Formula	Case	Method	Average B-O bond distance [Å]	Average B-N bond distance [Å]	Closest intermolecular O···H contact [Å]	Closest intermolecular B···H contact [Å]	Closest intermolecular C···H contact [Å]
solid C6H12BNO3 (SMILES C1C[N+]23CCO[B-]2(O1)OCC3)	molecular crystal, space group Pca21, 4 formula units per primitive cell	rev-vdW-DF2	1.456	1.681	2.32	2.81	2.77